formula	space group	functional	result	expt.
PtAgF5	C2/c, No. 15	r2SCAN shifted to the HSE06 gap	long-wavelength refractive index 2.23; high-frequency dielectric constant ε_∞ 4.99; n at 589 nm 1.91; double refraction at long wavelengths 0.346; birefringence (λ = 589 nm) 0.338; E_onset (direct absorption, α = 1/μm) 1.35 eV	-
weberite-type GaNiAg2F7	-	r2SCAN+U shifted to the HSE06 gap	long-wavelength refractive index 1.58; high-frequency dielectric constant ε_∞ 2.50; n at 589 nm 1.59; double refraction at long wavelengths 0.004; birefringence (λ = 589 nm) 0.004; Abbe number 59	-
MoNaRbS4	P21/m, No. 11	r2SCAN+rVV10 shifted to the HSE06 gap	long-wavelength refractive index 2.36; high-frequency dielectric constant ε_∞ 5.58; n at 589 nm 2.71; double refraction at long wavelengths 0.046; birefringence (λ = 589 nm) 0.147; E_onset (direct absorption, α = 1/μm) 2.43 eV	-
C15H9BF2O3	P-1, No. 2	r2SCAN+rVV10 shifted to the HSE06 gap	long-wavelength refractive index 1.93; high-frequency dielectric constant ε_∞ 3.71; n at 589 nm 2.12; double refraction at long wavelengths 0.713; birefringence (λ = 589 nm) 1.068; E_onset (direct absorption, α = 1/μm) 2.91 eV	-
Rb2Be2Si2O7	Pnn2	r2SCAN shifted to the HSE06 gap	long-wavelength refractive index 1.54; high-frequency dielectric constant ε_∞ 2.37; n at 589 nm 1.55; double refraction at long wavelengths 0.001; birefringence (λ = 589 nm) 0.001; Abbe number 77	-
CdBiSe2Br	Pnma, No. 62	r2SCAN+rVV10 shifted to the HSE06 gap	long-wavelength refractive index 3.02; high-frequency dielectric constant ε_∞ 9.12; n at 589 nm 3.51; double refraction at long wavelengths 0.272; birefringence (λ = 589 nm) 0.493; E_onset (direct absorption, α = 1/μm) 2.43 eV	-
C9H6N2O5	P-1, No. 2	r2SCAN+rVV10 shifted to the HSE06 gap	long-wavelength refractive index 1.85; high-frequency dielectric constant ε_∞ 3.41; n at 589 nm 1.96; double refraction at long wavelengths 0.637; birefringence (λ = 589 nm) 0.819; Abbe number 7.7	-
gibbsite AlO3H3	P21/c, No. 14	r2SCAN+rVV10 shifted to the HSE06 gap	long-wavelength refractive index 1.56; high-frequency dielectric constant ε_∞ 2.45; n at 589 nm 1.57; double refraction at long wavelengths 0.024; birefringence (λ = 589 nm) 0.024; Abbe number 89	refractive index = 1.583 (bayerite, at 589 nm, single value), size of the birefringence = 0.02 (gibbsite, at 589 nm)
HgSmRbTe3	Cmcm, No. 63	r2SCAN+rVV10 shifted to the HSE06 gap	long-wavelength refractive index 2.73; high-frequency dielectric constant ε_∞ 7.45; n at 589 nm 3.19; double refraction at long wavelengths 0.214; birefringence (λ = 589 nm) 0.331; E_onset (direct absorption, α = 1/μm) 1.85 eV	-
UPbLiS4	Imma, No. 74	r2SCAN shifted to the HSE06 gap	long-wavelength refractive index 2.82; high-frequency dielectric constant ε_∞ 7.97; n at 589 nm 3.21; double refraction at long wavelengths 0.257; birefringence (λ = 589 nm) 0.188; E_onset (direct absorption, α = 1/μm) 1.66 eV	-
Rb3TbSb2Te6	C2/m	r2SCAN+rVV10 shifted to the HSE06 gap	long-wavelength refractive index 3.15; high-frequency dielectric constant ε_∞ 9.91; n at 589 nm 5.25; double refraction at long wavelengths 0.456; birefringence (λ = 589 nm) 2.628; E_onset (direct absorption, α = 1/μm) 2.05 eV	-
C6H5NO5S	P-1, No. 2	r2SCAN+rVV10 shifted to the HSE06 gap	long-wavelength refractive index 1.73; high-frequency dielectric constant ε_∞ 2.98; n at 589 nm 1.76; double refraction at long wavelengths 0.287; birefringence (λ = 589 nm) 0.317; Abbe number 30	-
C14H10Br2CuN4	P21/c, No. 14	r2SCAN+rVV10 shifted to the HSE06 gap	long-wavelength refractive index 1.95; high-frequency dielectric constant ε_∞ 3.80; n at 589 nm 2.03; double refraction at long wavelengths 0.320; birefringence (λ = 589 nm) 0.359; Abbe number 13	-
SrTiB2O6	R-3, No. 148	r2SCAN shifted to the HSE06 gap	long-wavelength refractive index 1.87; high-frequency dielectric constant ε_∞ 3.49; n at 589 nm 1.91; double refraction at long wavelengths 0.113; birefringence (λ = 589 nm) 0.124; Abbe number 29	-
C11H14N4O2	P1	r2SCAN+rVV10 shifted to the HSE06 gap	long-wavelength refractive index 1.66; high-frequency dielectric constant ε_∞ 2.76; n at 589 nm 1.68; double refraction at long wavelengths 0.039; birefringence (λ = 589 nm) 0.042; Abbe number 41	-
CdAs2O6	P-31m, No. 162	r2SCAN shifted to the HSE06 gap	long-wavelength refractive index 1.89; high-frequency dielectric constant ε_∞ 3.59; n at 589 nm 1.92; double refraction at long wavelengths 0.050; birefringence (λ = 589 nm) 0.052; Abbe number 46	-
ZrEuF7	P21, No. 4	r2SCAN shifted to the HSE06 gap	long-wavelength refractive index 1.44; high-frequency dielectric constant ε_∞ 2.06; n at 589 nm 1.44; double refraction at long wavelengths 0.016; birefringence (λ = 589 nm) 0.018; Abbe number 98	-
WCaBa2N4	Pbca, No. 61	r2SCAN shifted to the HSE06 gap	long-wavelength refractive index 2.28; high-frequency dielectric constant ε_∞ 5.18; n at 589 nm 2.38; double refraction at long wavelengths 0.022; birefringence (λ = 589 nm) 0.028; Abbe number 16	-
CaBaSiS4	P21/m, No. 11	r2SCAN+rVV10 shifted to the HSE06 gap	long-wavelength refractive index 2.17; high-frequency dielectric constant ε_∞ 4.72; n at 589 nm 2.25; double refraction at long wavelengths 0.045; birefringence (λ = 589 nm) 0.048; Abbe number 22	-
C6H8AgN3O2	P21, No. 4	r2SCAN+rVV10 shifted to the HSE06 gap	long-wavelength refractive index 1.75; high-frequency dielectric constant ε_∞ 3.06; n at 589 nm 1.78; double refraction at long wavelengths 0.188; birefringence (λ = 589 nm) 0.203; Abbe number 38	-
TeBr2	P1, No. 1	r2SCAN+rVV10 shifted to the HSE06 gap	long-wavelength refractive index 2.89; high-frequency dielectric constant ε_∞ 8.34; n at 589 nm 4.17; double refraction at long wavelengths 0.409; birefringence (λ = 589 nm) 2.341; E_onset (direct absorption, α = 1/μm) 1.92 eV	-
MnCaKBr5	C2/c, No. 15	r2SCAN+U+rVV10 shifted to the HSE06 gap	long-wavelength refractive index 1.73; high-frequency dielectric constant ε_∞ 2.98; n at 589 nm 1.76; double refraction at long wavelengths 0.023; birefringence (λ = 589 nm) 0.025; Abbe number 32	-
Sr4GeTeI2	P2/m, No. 10	r2SCAN shifted to the HSE06 gap with spin–orbit coupling	long-wavelength refractive index 2.68; high-frequency dielectric constant ε_∞ 7.19; n at 589 nm 2.64; double refraction at long wavelengths 0.196; birefringence (λ = 589 nm) 0.322; E_onset (direct absorption, α = 1/μm) 0.65 eV	-
WO2F2	Cc, No. 9	r2SCAN+rVV10 shifted to the HSE06 gap	long-wavelength refractive index 1.98; high-frequency dielectric constant ε_∞ 3.92; n at 589 nm 2.03; double refraction at long wavelengths 0.244; birefringence (λ = 589 nm) 0.275; Abbe number 29	-
CaMn2Cm2Ti2O12	P1, No. 1	r2SCAN+U shifted to the HSE06 gap	long-wavelength refractive index 2.39; high-frequency dielectric constant ε_∞ 5.70; n at 589 nm 2.51; double refraction at long wavelengths 0.041; birefringence (λ = 589 nm) 0.048; Abbe number 14	-
perovskite CuRbF3	I4/mcm, No. 140	r2SCAN shifted to the HSE06 gap	long-wavelength refractive index 1.61; high-frequency dielectric constant ε_∞ 2.61; n at 589 nm 1.65; double refraction at long wavelengths 0.040; birefringence (λ = 589 nm) 0.042; Abbe number 24	-
HgBa2B2S6	C2/m, No. 12	r2SCAN shifted to the HSE06 gap	long-wavelength refractive index 2.36; high-frequency dielectric constant ε_∞ 5.56; n at 589 nm 2.62; double refraction at long wavelengths 0.324; birefringence (λ = 589 nm) 0.583; E_onset (direct absorption, α = 1/μm) 1.88 eV	-
CaAl2SiO6	P1	r2SCAN shifted to the HSE06 gap	long-wavelength refractive index 1.69; high-frequency dielectric constant ε_∞ 2.85; n at 589 nm 1.70; double refraction at long wavelengths 0.027; birefringence (λ = 589 nm) 0.028; Abbe number 73	CaAl2SiO6 (clinopyroxene, C2/c): refractive index = 1.735 (at 589 nm, greatest principal value)
Nb3YSe6	P63/mcm, No. 193	r2SCAN shifted to the HSE06 gap	long-wavelength refractive index 3.48; high-frequency dielectric constant ε_∞ 12.1; n at 589 nm 4.42; double refraction at long wavelengths 0.533; birefringence (λ = 589 nm) 1.384; E_onset (direct absorption, α = 1/μm) 1.56 eV	-
Li3CoMnO5	C2/m	r2SCAN+U shifted to the HSE06 gap	long-wavelength refractive index 2.21; high-frequency dielectric constant ε_∞ 4.90; n at 589 nm 2.31; double refraction at long wavelengths 0.196; birefringence (λ = 589 nm) 0.228; Abbe number 18	-
CrPd2O6	P-1, No. 2	r2SCAN+rVV10 shifted to the HSE06 gap	long-wavelength refractive index 2.89; high-frequency dielectric constant ε_∞ 8.38; n at 589 nm 3.83; double refraction at long wavelengths 1.068; birefringence (λ = 589 nm) 2.746; E_onset (direct absorption, α = 1/μm) 2.19 eV	-
KSrScSi2O7	P21/c	r2SCAN shifted to the HSE06 gap	long-wavelength refractive index 1.70; high-frequency dielectric constant ε_∞ 2.90; n at 589 nm 1.72; double refraction at long wavelengths 0.030; birefringence (λ = 589 nm) 0.032; Abbe number 57	-